Calculated properties

We ran PBEsol on palladium ruthenium platinum silicide (Pd$_{3}$Ru$_{2}$PtSi$_{3}$) (Amm2, orthorhombic) (+1% biaxial strain in the (001) plane) and found that its lattice constant a is 3.724 Å, its lattice constant b is 10.82 Å, its lattice constant c is 6.253 Å, its density is 10.55 g/cm³, its mean distance to the nearest neighbour is 2.406 Å and its shortest distance from Pt to its first shell of neighbours is 2.361 Å. We ran PBEsol on Cd5SeTe4 (R3m) (-2.4% biaxial strain in the (0001) plane) and found that its lattice constant a is 4.429 Å, its lattice constant c is 56.63 Å, its density is 5.962 g/cm³, its mean distance to the nearest neighbour is 2.734 Å, its shortest distance from Cd to its first shell of neighbours is 2.630 Å and its longest distance from Cd to its first shell of neighbours is 2.808 Å. When Pt3NiGe2Si2 (Pm) (-4.5% biaxial strain in the (001) plane) is calculated with PBEsol, the lattice constant a is 5.325 Å, the lattice constant b is 3.394 Å, the lattice constant c is 6.273 Å, the density is 12.38 g/cm³, the mean distance to the nearest neighbour is 2.399 Å and the shortest distance from Pt to its first shell of neighbours is 2.387 Å. When Al$_{2}$PAs (P3m1, trigonal) is calculated with PBE, the lattice constant a is 3.963 Å, the lattice constant c is 6.513 Å, the density is 2.996 g/cm³, the mean distance to the nearest neighbour is 2.412 Å, the shortest distance from Al to its first shell of neighbours is 2.394 Å and the longest distance from Al to its first shell of neighbours is 2.485 Å.